{"formula": "beta-Ga2O3", "sg": "C2/m", "case": "Li on Ga's site, charge -1, spin 1/2, on the Ga site with 4 O at a mean 1.84 Å, about Cs symmetry, nucleus: Li with 4 O at 1.83 to 2.03 Å, part of the defect, 2.03 Å from the atom with the most spin", "xc": "HSE06 hybrid DFT", "contact hyperfine coupling to the lithium-7 nucleus [MHz]": -2.62, "dipolar HFCC A_dip of ⁷Li (A∥ = A_iso + 2A_dip) [MHz]": 2.97, "C_Q(⁷Li) [MHz]": -0.17, "∫(ρ↑ − ρ↓) dV over the atom's Voronoi cell [electrons]": -0.001, "PAW-sphere p spin population of the atom [electrons]": -0.001}
{"formula": "GaP", "case": "gallium-site lithium (Li_{Ga}), charge -1, spin 1/2, about C3v symmetry, nucleus: Li with 4 P at 2.33 to 2.54 Å, part of the defect, 2.54 Å from the atom with the most spin", "xc": "r2SCAN on HSE06 geometries", "contact hyperfine coupling to the lithium-7 nucleus [MHz]": -6.59, "dipolar HFCC A_dip of ⁷Li (A∥ = A_iso + 2A_dip) [MHz]": 1.74, "C_Q(⁷Li) [MHz]": -0.15, "∫(ρ↑ − ρ↓) dV over the atom's Voronoi cell [electrons]": 0.048}
{"formula": "α-quartz SiO2", "case": "oxygen-site nitrogen next to a lithium interstitial defect (N_{O}–Li_{i}), charge -1, spin 1/2, about C1 symmetry, nucleus: Li with 3 O at 1.85 to 2.10 Å, 1 N at 1.89 Å and 1 Si at 2.51 Å, part of the defect, 2.7 Å from the atom with the most spin", "xc": "HSE06 hybrid DFT", "remark": "this charge is never the stable one", "contact hyperfine coupling to the lithium-7 nucleus [MHz]": 1.80, "dipolar HFCC A_dip of ⁷Li (A∥ = A_iso + 2A_dip) [MHz]": 0.83, "C_Q(⁷Li) [MHz]": 0.27, "EFG asymmetry parameter η": 0.48, "∫(ρ↑ − ρ↓) dV over the atom's Voronoi cell [electrons]": 0.004}
{"formula": "AlN", "case": "aluminum-site lithium next to aluminum-site lithium (Li_{Al}–Li_{Al}), charge -1, spin 1/2, about C1 symmetry, nucleus: Li with 4 N at 1.88 to 2.03 Å, part of the defect, 1.95 Å from the atom with the most spin", "xc": "DD-PBE0 on HSE06 geometries", "remark": "the ground state is unsure", "contact hyperfine coupling to the lithium-7 nucleus [MHz]": -4.95, "dipolar HFCC A_dip of ⁷Li (A∥ = A_iso + 2A_dip) [MHz]": -2.44, "C_Q(⁷Li) [MHz]": 0.39, "∫(ρ↑ − ρ↓) dV over the atom's Voronoi cell [electrons]": 0.045}
{"formula": "monoclinic HfO2", "sg": "P21/c, no. 14", "case": "hafnium-site lanthanum next to a lithium interstitial defect (La_{Hf}–Li_{i}), charge +1, spin 1/2, about C1 symmetry, nucleus: Li with 4 O at 1.83 to 2.02 Å and 3 Hf at 2.58 to 2.75 Å, part of the defect, 2.8 Å from the atom with the most spin", "xc": "r2SCAN on HSE06 geometries", "contact hyperfine coupling to the lithium-7 nucleus [MHz]": -1.37, "dipolar HFCC A_dip of ⁷Li (A∥ = A_iso + 2A_dip) [MHz]": 1.42, "C_Q(⁷Li) [MHz]": -0.25, "∫(ρ↑ − ρ↓) dV over the atom's Voronoi cell [electrons]": -0.003}
{"formula": "GaN", "case": "gallium-site lithium next to a lithium interstitial defect (Li_{Ga}–Li_{i}), charge 0, spin 1/2, about Cs symmetry, nucleus: Li with 3 N at 1.96 to 2.05 Å, 1 Li at 2.03 Å and 4 Ga at 2.43 to 2.62 Å, part of the defect, 1.96 Å from the atom with the most spin", "xc": "PBEsol on HSE06 geometries", "contact hyperfine coupling to the lithium-7 nucleus [MHz]": 2.95, "dipolar HFCC A_dip of ⁷Li (A∥ = A_iso + 2A_dip) [MHz]": 2.43, "C_Q(⁷Li) [MHz]": -0.25, "∫(ρ↑ − ρ↓) dV over the atom's Voronoi cell [electrons]": 0.017}